{"formula": "NiAs-type scandium monotelluride", "xc": "PBEsol with spin–orbit coupling", "superconducting temperature at other mu star (0.10) [K]": 0.32, "superconducting temperature at other mu star (0.16) [K]": 0.00}
{"formula": "La-Ir-In compound La2IrIn8", "sg": "No. 123", "xc": "r2SCAN meta-GGA", "superconducting temperature at other mu star (0.10) [K]": 0.36, "superconducting temperature at other mu star (0.16) [K]": 0.00}
{"formula": "Sc2SbSe", "sg": "No. 59", "xc": "PBEsol with spin–orbit coupling", "superconducting temperature at other mu star (0.10) [K]": 0.00, "superconducting temperature at other mu star (0.16) [K]": 0.00}
{"formula": "Sc3P2Te", "sg": "No. 194", "xc": "PBEsol with spin–orbit coupling", "superconducting temperature at other mu star (0.10) [K]": 0.00, "superconducting temperature at other mu star (0.16) [K]": 0.00}
{"formula": "dizirconium silicide", "sg": "No. 140", "xc": "r2SCAN meta-GGA", "superconducting temperature at other mu star (0.10) [K]": 0.00, "superconducting temperature at other mu star (0.16) [K]": 0.00}
{"formula": "Ba5Al5Pb", "sg": "P-6m2", "xc": "r2SCAN meta-GGA", "superconducting temperature at other mu star (0.10) [K]": 0.00, "superconducting temperature at other mu star (0.16) [K]": 0.00}
{"formula": "C15 Laves phase BaPt2", "xc": "PBEsol with spin–orbit coupling", "superconducting temperature at other mu star (0.10) [K]": 0.15, "superconducting temperature at other mu star (0.16) [K]": 0.00}
{"formula": "hafnium gallium nitride Hf2GaN", "sg": "No. 194", "xc": "r2SCAN meta-GGA", "superconducting temperature at other mu star (0.10) [K]": 0.67, "superconducting temperature at other mu star (0.16) [K]": 0.00}